DFT (PBEsol) gives the (10-10) surface of EuHgPb in P63mc (17.2 Å film) (remark: doubtful: the average over energy may be far from the value at the Fermi level itself, and can even change the other way) a density of states within about 0.2 eV of the Fermi energy of 1.639 states/eV per atom and a spin polarization near the Fermi level of 81.88 %.